Calculations on a two-dimensional structure of BiSbTe₃ (P2/m) (2-layer-thick film) with PBE+D3(BJ) yield a cleavage energy of 0.43 J/m². With PBE+D3(BJ), we obtain for a two-dimensional structure of bulk Janus 3R-MoSSe (3-layer-thick film) a cleavage energy of 0.63 J/m². Calculations on a two-dimensional structure of GeSb₂Se₄ (R3m) (2-layer-thick film) with DFT-LDA yield a cleavage energy of 0.48 J/m². With rev-vdW-DF2, we obtain for a sheet of Sb2Ge3O9 (P63/m) (2 layers) a cleavage energy of 0.68 J/m². With PBE+D3(BJ), we obtain for a two-dimensional structure of ordered GaTe₀.₅Se₀.₅ (P3m1) (4-layer-thick film) a cleavage energy of 0.34 J/m². With PBE+D3(BJ), we obtain for a two-dimensional structure of VS₂ (P-3m1) (5-layer-thick film) a cleavage energy of 0.64 J/m². With PET-OMAD-S+D3(BJ) (machine-learned potential), we obtain for a two-dimensional structure of WSSe (P-3m1) (1-layer slab) a cleavage energy of 0.91 J/m². With PBE+D3(BJ), we obtain for a two-dimensional structure of Bi₂Sb₂Se₃Te₃ (Cm) (1-layer slab) a cleavage energy of 0.42 J/m². Calculations on a two-dimensional structure of monoclinic CrCl₃ (2-layer-thick film) with DFT-LDA (remark: doubtful: it includes the strain energy of another functional's geometry) yield a cleavage energy of 0.12 J/m². With MACE-MPA-0+D3(BJ) (machine-learned potential), we obtain for a sheet of WMoS2Se2 (Cm) (3 layers) a cleavage energy of 0.52 J/m². With r2SCAN+D3(BJ), we obtain for a two-dimensional structure of MoSTe (P6₃mc) (3-layer-thick film) a cleavage energy of 0.70 J/m². Calculations on a two-dimensional structure of InAlS₃ (Cm) (3-layer-thick film) with MACE-MPA-0+D3(BJ) (machine-learned potential) yield a cleavage energy of 0.32 J/m².